Computed values

At the r²SCAN level, Fr2GeTe3O12 (space group R-3m) shows a computed minimum direct band gap of 1.47 eV, a computed E_g (with SOC) of 1.20 eV and a computed smallest same-k valence-to-conduction gap with SOC of 1.48 eV.

At the HSE06 level, RuTe8Cl2 (space group C2/c, No. 15) shows a computed minimum direct band gap of 0.73 eV, a computed E_g (with SOC) of 0.70 eV and a computed smallest same-k valence-to-conduction gap with SOC of 0.72 eV.